Calculated properties

At the PBEsol level, ZnBe₂MgS₄ (P4̄2m) ((001)-plane biaxial strain: -1%) shows a volume per atom of 17 Å³ per atom.

At the r2SCAN level, MoCs₂F₅ (P4/mmm) ((001)-plane biaxial strain: -1.5%) (remark: not the ground state) shows a frequency of the lowest Γ-point optical mode (negative values denote imaginary frequencies) of 50.60 cm-1.

At the PBEsol level, L10 PdNi (remark: without LO-TO splitting) shows a highest Γ-point phonon frequency of 256 cm-1.

At the r²SCAN+D3(BJ) level, 1T-titanium(IV) sulfide shows a cell length a of 3.403 Å, a lattice parameter c of 5.697 Å, a theoretical density of 3.254 g/cm³, a mean nearest-neighbour distance of 2.415 Å, a minimum first-shell distance around Ti of 2.415 Å and a longest Ti–X distance (X = first-shell neighbor) of 2.415 Å. As measured, it has a = 3.407, c = 5.695 Å (CdI2 type, single crystal, X-ray diffraction) and a density of 3.22 g/cm³ (approximate).

At the MACE-MPA-0 (machine-learned potential) level, Al2In2N2PAs (Pmm2) (+2% biaxial strain in the (100) plane, other dimensions held) (remark: doubtful: it relaxed to a cell whose proportions differ from the given one's by over 8%) shows a frequency of the lowest Γ-point optical mode (negative values denote imaginary frequencies) of 62.32 cm-1.

At the SevenNet-l3i5+D3(BJ) (machine-learned potential) level, Bi2SeSTe (Cm) shows a highest Γ-point phonon frequency of the simulation cell of 224.4 cm-1 and a ΔH_mix relative to Bi₂Se₂Te (R3̄m) and Bi₂S₂Te (R3̄m) of 1.021 meV/atom.

At the r2SCAN level, Ba4N2HCl (R-3m) shows a theoretical density of 4.921 g/cm³, a mean nearest-neighbour distance of 2.874 Å, a cell length a of 4.057 Å, a lattice parameter c of 43.59 Å and an average distance from the Ba site to its first coordination shell of 2.862 Å.

According to LAK, CuFr₂F₅ (P4/mmm) has a maximum spin magnetic moment on a single atom of 1.219 Bohr magnetons.

According to SOGGA11, fluorite-type In₂Au (uniaxial [110] strain of -0.75%) (remark: without LO-TO splitting) has a highest Γ-point phonon frequency of 124 cm-1.

According to r²SCAN+rVV10, Ca₄NPTe (Cmcm) (lattice parameters set to Ca₄NAsTe values) has a computed band gap of 1.0 eV.

According to PBEsol, CaTe (F-43m) has a κl,avg (300 K) of 1.861 W/m·K and a mean phonon thermal conductivity κph at room temperature, excluding phonon-isotope scattering of 1.877 W/m·K.

According to HSE06, Hg₂NiCo (P4/mmm) (remark: not the ground state) has a net spin moment of 0.6 μB per atom.

According to PBEsol, strontium hexafluoroplumbate (R3̄) has a computed direct gap Eg,dir of 3.866 eV.

At the HSE03 level, Al₄NAs₃ (Pmm2) shows a D(E) averaged from about 0.2 eV below to about 0.2 eV above EF of 0.018 states/eV per atom.

According to PBEsol, V6Mo (R-3) (+3% biaxial strain in the (0001) plane) has a frequency of the lowest Γ-point optical mode (negative values denote imaginary frequencies) of 157.2 cm-1.

At the r2SCAN level, Cd₄Mg₃S₅Se₂ (R3m) (lattice parameters set to Mg₃Zn₄S₅Se₂ values) shows a computed direct gap Eg,dir of 2.357 eV.